Q: What does DFT (PBEsol) give for Mn1 W1 (Cmm2)?
A: The calculated electronic band gap is 0.00 eV.